DFT results

[EAM (force field)] PtPd5 in P-62m: lowest optical phonon at the zone centre (negative if imaginary) = 80.31 cm⁻¹
[DFT-PBEsol] LiTiPtGa in F-43m: lowest optical phonon at the zone centre (negative if imaginary) = 177.2 cm⁻¹, mean electronic relative permittivity = 20.23, onset of strong absorption (10 per μm) = 1.592 eV, reflectance at 589 nm = 67.16 %, refractive index at 589 nm = 4.419, extinction coefficient at 589 nm = 4.945
[DFT-PBEsol] rock-salt BaS in Fm-3m, +0.8% biaxial strain in the (111) plane: lowest optical phonon at the zone centre (negative if imaginary) = 142.4 cm⁻¹, mean electronic relative permittivity = 4.982, long-wavelength refractive index (mean over directions) = 2.232, birefringence (extraordinary less ordinary index) = -0.007; vs experiment: unstrained BaS (B1, rock salt, Fm-3m): refractive index = 2.155 (at 589 nm); unstrained BaS (rock-salt, Fm-3m): electronic permittivity = 4.5
[MACE-MPA-0+D3(BJ) (machine-learned potential)] AgCd2AlTe4 in I-42m: lowest optical phonon at the zone centre (negative if imaginary) = 24.25 cm⁻¹
[EAM (force field)] Fe2PtAgNi4 in P4/mmm: lowest optical phonon at the zone centre (negative if imaginary) = 93.48 cm⁻¹
[MACE-MPA-0 (machine-learned potential)] Co2Mn in I4/mcm: lowest optical phonon at the zone centre (negative if imaginary) = 111.3 cm⁻¹
[r2SCAN+D4] α-trilithium nitride, +2% biaxial strain in the (0001) plane: lowest optical phonon at the zone centre (negative if imaginary) = 60.04 cm⁻¹, mean electronic relative permittivity = 5.123, long-wavelength refractive index (mean over directions) = 2.263; vs experiment: unstrained Li3N (P6/mmm): refractive index = 2.12 (at 589 nm)
[DFT-PBEsol] CsMgAlP2 in C2/m: lowest optical phonon at the zone centre (negative if imaginary) = 38.53 cm⁻¹
[MACE-MPA-0 (machine-learned potential)] Hf3Ta2SbN6 in P3m1: lowest optical phonon at the zone centre (negative if imaginary) = -73.73 cm⁻¹
[optB88-vdW] LiTiRhPb in F-43m: lowest optical phonon at the zone centre (negative if imaginary) = 153.5 cm⁻¹
[GFN1-xTB (tight binding)] Ga4AlBP6 in P3m1: lowest optical phonon at the zone centre (negative if imaginary) = 46.92 cm⁻¹
[BEEF-vdW] BaSrHgPb in F-43m: lowest optical phonon at the zone centre (negative if imaginary) = 42.68 cm⁻¹
[SevenNet-l3i5 (machine-learned potential)] Ba2TiO3F2 in P4/nmm: lowest optical phonon at the zone centre (negative if imaginary) = 41.80 cm⁻¹
[DFT-PBEsol] AuRhS2 in P63/mmc: lowest optical phonon at the zone centre (negative if imaginary) = 32.11 cm⁻¹
[MACE-MPA-0 (machine-learned potential)] Pb3STe2 in P3m1: lowest optical phonon at the zone centre (negative if imaginary) = 15.72 cm⁻¹
[PBEsol+D3] Ga3PAs2 in I-4m2: lowest optical phonon at the zone centre (negative if imaginary) = 69.61 cm⁻¹
[DFT-PBEsol] strontium boride (SrB6) in Pm-3m, -2.25% uniaxial strain along [110]: lowest optical phonon at the zone centre (negative if imaginary) = 145.8 cm⁻¹
[DFT-PBEsol] magnesium metasilicate (MgSiO3) in P21/c: lowest optical phonon at the zone centre (negative if imaginary) = 75.84 cm⁻¹
[SevenNet-l3i5 (machine-learned potential)] BaCeCo2O6 in P4/mmm: lowest optical phonon at the zone centre (negative if imaginary) = -131.4 cm⁻¹
[r2SCAN+D3(BJ)] SnSSe in P63mc, +3% biaxial strain in the (0001) plane: lowest optical phonon at the zone centre (negative if imaginary) = 25.38 cm⁻¹
[SevenNet-0 (machine-learned potential)] LaAu5 in F-43m: lowest optical phonon at the zone centre (negative if imaginary) = 11.00 cm⁻¹
[PET-OMat-S+D3(BJ) (machine-learned potential)] Sb4S3Te3 in Cm: lowest optical phonon at the zone centre (negative if imaginary) = 39.70 cm⁻¹
[DFT-PBEsol] Sr2Au2Bi in Cmmm: lowest optical phonon at the zone centre (negative if imaginary) = 47.11 cm⁻¹
[MACE-MPA-0 (machine-learned potential)] Ga2B3NP4 in R3m (remark: doubtful: it relaxed to a cell whose proportions differ from the given one's by over 8%): lowest optical phonon at the zone centre (negative if imaginary) = -160.1 cm⁻¹